Calculated properties

Compound, Space group, System, Method, Remark, Result
orthorhombic Cd2HgSTe2(010) slab, "Imm2, #44", 4.5 Å slab, LDA, -, electron affinity 3.9 eV
cubic BaPtP, "P2_13, #198", "tellurium atom occupying a phosphorus lattice site, x_Te = 25%", PBE, -, density of states within about 0.4 eV of the Fermi level 0.445 states/eV per atom
MgH4ZnO4, -, "neutral oxygen vacancy (2-fold site) in a sheet, 20-atom supercell", PBE, doubtful, electron affinity 1.7 eV
trigonal ZrSeTe, "P3m1, #156", "2D form, 1-layer", LDA, -, density of states within about 0.2 eV of the Fermi level 0.275 states/eV per atom